We ran HSE06 on rhombohedral RbAlSe2 (R-3m, no. 166) and found that its theoretical minimum direct band gap is 2.833 eV.
When SnS2 (R-3m) is calculated with mTASK, the theoretical minimum direct band gap is 2.701 eV. As measured, SnS2 (CdI2 type (C6), P-3m1) has a smallest direct gap of 2.88 eV (direct transition, optical absorption).